First-principles data

r2SCAN meta-GGA run on La2RhPd3Sn2 in P3m1, trigonal finished: permittivity at 633 nm (ε1) = -1.0, permittivity at 633 nm (ε2) = 11
r2SCAN meta-GGA run on Hf2RuRh in Pmma, orthorhombic finished: permittivity at 633 nm (ε1) = 1.8, permittivity at 633 nm (ε2) = 14
r2SCAN meta-GGA run on Nb2CSe in P6_3/mmc, hexagonal finished: permittivity at 633 nm (ε1) = -4.6, permittivity at 633 nm (ε2) = 21
r2SCAN meta-GGA run on TaPt4Zn3 in P4/mmm finished: permittivity at 633 nm (ε1) = -7.3, permittivity at 633 nm (ε2) = 18
r2SCAN meta-GGA run on YbNi2Ge2 in I4/mmm finished: permittivity at 633 nm (ε1) = -2.9, permittivity at 633 nm (ε2) = 9.5
r2SCAN meta-GGA run on Pt2As in C2/m finished: permittivity at 633 nm (ε1) = -3.3, permittivity at 633 nm (ε2) = 22
r2SCAN meta-GGA run on Ca2Cu3ZnSi4 in P-4m2, tetragonal finished: permittivity at 633 nm (ε1) = 2.4, permittivity at 633 nm (ε2) = 13
r²SCAN+rVV10 run on La2Si2I in Imma, orthorhombic finished: permittivity at 633 nm (ε1) = 2.8, permittivity at 633 nm (ε2) = 14